Simulation summary

trigonal BaSi2 (P-3m1), Ca substituting for Ba, 11.1% Ca / r²SCAN / average DOS within approximately ±0.4 eV of the Fermi level: 0.264 states/eV per atom